{"formula": "ordered Y₂Se₀.₅S₂.₅", "sg": "Cm, monoclinic", "xc": "PET-OMat-S (machine-learned potential)", "polycrystalline shear modulus in the Voigt-Reuss-Hill approximation [GPa]": 28.54, "VRH-averaged elastic modulus E [GPa]": 70.83, "highest phonon frequency at q = 0 for the cell used in the calculation [cm^-1]": 293.3, "mixing energy relative to Y₂Se₃ and Y₂S₃ in the C2/m structure [meV/atom]": -1.775, "Poisson's ratio ν_H in the Hill approximation": 0.241, "isotropic aggregate V_P [km/s]": 4.736}